Simulation summary

| crystal | space group | theory | result |
|---|---|---|---|
| ZrMnSi2 | Pbam | r2SCAN | ⟨q_Bader⟩(Zr) 1.47 e; ⟨q_Bader⟩(Mn) 0.08 e; ⟨q_Bader⟩(Si) -0.78 e |
| CmTe2 | P4/nmm | r2SCAN+rVV10 | ΔEf -1.3 eV/atom |
| Ba2MgAg3In4 | P-4m2 | r2SCAN | real relative permittivity (n² − k²) at 633 nm -9.5; imaginary relative permittivity (2nk) at 633 nm 9.4 |
| C6H6AgN3O4 | P21/c | r2SCAN+SOC | spin splitting ΔEVB 0.00 meV; k-linear spin-splitting coefficient of the valence band 0.00 eV Å; spin-orbit-induced spin splitting in the conduction band 0.00 meV; linear spin-splitting coefficient of the conduction band 0.00 eV Å |
| SrCaAgGe | F-43m | r2SCAN | per-atom electron population of the occupied Ag(4d) states 9.9; silver 4d band centre (filled states only, Fermi level at zero) -4.71 eV; per-atom electron population of the occupied Ge(4s) states 1.7; germanium 4s band centre (filled states only, Fermi level at zero) -7.70 eV; per-atom electron population of the occupied Ge(4p) states 4.0; germanium 4p band centre (filled states only, Fermi level at zero) -1.22 eV |
| Nb5Ir4Ga | P4/mmm | r2SCAN | Nb 4d PDOS at EF (states/eV/Nb atom) 0.97; Ir 5d PDOS at EF (states/eV/Ir atom) 0.42; Ga 4s PDOS at EF (states/eV/Ga atom) 0.040; Ga 4p PDOS at EF (states/eV/Ga atom) 0.21 |
| MgPtAuIn | P4mm | r2SCAN | CIE L* 88; CIELAB red-green coordinate a* -3; b* value 8; colour coordinate C* (CIELAB) 8 |
| MgTi2Mo | P4/mmm | r2SCAN | CIE L* 78; CIELAB red-green coordinate a* -1; b* value 2; colour coordinate C* (CIELAB) 3 |
| La2SbTe | P4/mmm | r2SCAN+rVV10 | ⟨q_Bader⟩(La) 1.55 e; ⟨q_Bader⟩(Sb) -1.69 e; ⟨q_Bader⟩(Te) -1.42 e |
| RbK2PtO2 | Pnnm | r2SCAN | spin-orbit-corrected cohesive energy E_coh 3.30 eV/atom |
| SrLa3Ru | Cmmm | r2SCAN | wavelength of the dip in R(λ) 400 nm; reflectivity at the dip wavelength 50 % |
| C16H18O2 | Fdd2 | r2SCAN+rVV10 | mean C Bader volume 9.9 Å^3; mean H Bader volume 6.6 Å^3; mean O Bader volume 14.5 Å^3 |
| BaSr(CO3)2 | C2/c | r2SCAN | volume 15 Å^3/atom |
| CaIn4 | C2/m | r2SCAN | real relative permittivity (n² − k²) at 633 nm -7.8; imaginary relative permittivity (2nk) at 633 nm 37 |
| Ti3Zn2Ga | Cmmm | r2SCAN | worst-axis resistivity scaling figure of merit ρ0 × λ 23.4 ×10⁻¹⁶ Ω m² |
| BaAg3In2 | P6/mmm | r2SCAN | ωp 4.72 eV; root mean square (RMS) electron velocity on the Fermi surface 5.93 ×10⁵ m/s; ρ·λ 14.9 ×10⁻¹⁶ Ω m²; lowest free-carrier plasma energy 4.07 eV; maximum plasma energy ħω_p 5.80 eV; resistivity × MFP along the best axis 11.3 ×10⁻¹⁶ Ω m² |